Calculated properties

[r²SCAN] amorphous In-Zn-O with In:Zn = 5:1, 18 non-hydroxyl O atoms (those within 4 Å of the defect) at an O vacancy holding two H (charge +2; as one H on metal and a hydroxyl; the missing O was bonded to 3 In; nearest metals In at 1.9 Å, In at 2.2 Å, In at 2.7 Å, In at 3.1 Å and In at 3.3 Å) (remark: not checked against measurements; a learned potential made the glass; without the cell's charged background, about 0.2 eV higher per unit of positive charge): mean O 1s binding energy shift in the initial-state approximation, relative to the same atoms without the defect = 0.17 eV
[r²SCAN] amorphous In2O3, 11 non-hydroxyl O atoms (those within 4 Å of the defect) at interstitial H (charge -1; as a hydroxyl; nearest metals In at 2.3 Å, In at 2.7 Å, In at 2.7 Å, In at 2.8 Å and In at 3.1 Å) (remark: not checked against measurements; a learned potential made the glass; it may ionize in a larger cell; metals trap two of the electrons, and in HSE06 such forms are almost never as stable as charge +1; includes a lasting rearrangement of the glass; without the cell's charged background, about 0.2 eV higher per unit of positive charge): mean O 1s binding energy shift in the initial-state approximation, relative to the same atoms without the defect = -0.13 eV
[r²SCAN] amorphous In-Ga-O with In:Ga = 1:1, 15 O atoms (those within 4 Å of the defect) at an O vacancy holding one H (charge -1; as H on metal; the missing O was bonded to 3 In and 1 Ga; nearest metals Ga at 1.7 Å, In at 2.0 Å, In at 2.4 Å, In at 2.7 Å and In at 2.9 Å) (remark: not checked against measurements; a learned potential made the glass; the structure isn't a minimum in HSE06; it may ionize in a larger cell; metals trap two of the electrons, and in HSE06 such forms are almost never as stable as charge +1; without the cell's charged background, about 0.2 eV higher per unit of positive charge): mean O 1s binding energy shift in the initial-state approximation, relative to the same atoms without the defect = -0.03 eV